With DFT (PBEsol), we obtain for rock-salt HfN (space group Fm-3m) (+3.6% biaxial strain in the (111) plane) (remark: doubtful) a total energy per atom referenced to zero strain of 39.55 meV atom⁻¹.
With DFT-LDA, we obtain for Cd$_2$Pb$_2$SnTe$_5$ (space group #160) a calculated band gap of 0.00 eV.
Calculations on TaMo3S8 (space group P-6m2) with GFN1-xTB (tight binding) (remark: doubtful: it relaxed to a cell whose proportions differ from the given one's by over 8%) yield an average volume per atom of 17.6 Å³ per atom.
Calculations on AgIn (space group #166) with DFT (PBE) (remark: doubtful: it includes the strain energy of another functional's geometry) yield a heat of formation of 0.03 eV/atom.
Calculations on CaMoO$_6$Sr$_2$ (space group #225) with DFT-LDA yield a Hill shear modulus of 57.57 GPa, an isotropic Young's modulus in the Voigt–Reuss–Hill (VRH) scheme of 152.2 GPa, a C$_{11}$ of 305.8 GPa, a C$_{12}$ of 61.39 GPa and a C$_{44}$ of 32.91 GPa.
Calculations on Co$_4$FeNi$_3$ (space group #156) with PET-OMat-S (machine-learned potential) yield a Hill shear modulus of 84.07 GPa, an isotropic Young's modulus in the Voigt–Reuss–Hill (VRH) scheme of 214.4 GPa, a C$_{11}$ of 301.0 GPa, a C$_{12}$ of 130.7 GPa, a C$_{13}$ of 72.51 GPa and a C$_{33}$ of 283.7 GPa.
Calculations on ordered CdS$_{0.5}$Se$_{0.5}$ (space group #156) with HSE06 hybrid DFT yield a calculated direct gap E$_g$,dir of 1.349 eV.
Calculations on NaBi3 (space group Pm-3m) with MACE-MPA-0 (machine-learned potential) yield a longitudinal sound speed in the polycrystalline material of 2.577 km s⁻¹, a polycrystalline shear wave velocity of 1.198 km s⁻¹ and a Θ$_D$ (elastic) of 128.5 K.